With rev-vdW-DF2, we obtain for interstitial B in the Ir(100) subsurface (1.7 B atoms/nm², most stable site up to 2.15 Å deep) (remark: the real surface reconstructs, unlike this one; a host atom moved far off its site) a height h of B above the top atoms of the bare surface of -0.66 angstrom, a B–Ir NN distance of 1.97 angstrom and a Bader net atomic charge Q(B) of 0.54 e.
Calculations on atomic B on the stepped (10$\bar{1}$5) facet of Ru (1.0 B atoms/nm², most stable site) with rev-vdW-DF2 yield a height h of B above the top atoms of the bare surface of -0.06 angstrom, a B–Ru NN distance of 2.08 angstrom and a Bader net atomic charge Q(B) of -0.06 e.